Compound  Space group  Case  Functional  Result
orthorhombic SrMg5Au2  Immm  -  r2SCAN  V/N 23.7 Å3/atom
Li2CN2  I4/mmm  (100) surface  r²SCAN+rVV10  surface energy per unit area 0.50 J m⁻²